A substitutional P impurity at the Se site (P_Se) in zinc-blende ZnSe (overall spin moment 0 μB when the defect charge is +1, 1 μB when it is 0) was studied in DD-r2SCAN (remark: one vibration describes it poorly; from an extrapolated curve; such values missed their lab check), where its Huang–Rhys factor S for relaxation in charge state +1 from the geometry of charge state 0 equals 30.

A native O interstitial (Oᵢ) in ordered Hf₀.₅Zr₀.₅O₂ (space group #7) (total spin moment of 0 μB in the +2 charge state and 1 μB in the +1 charge state, with a metastable structure in the +2 charge state) was studied in r2SCAN (remark: one charge is never the lowest (negative U); one vibration describes it poorly; one charge would lose its carrier to a band; from an extrapolated curve; such values missed their lab check), where its Huang–Rhys factor S for relaxation in charge state +2 from the geometry of charge state +1 equals 20.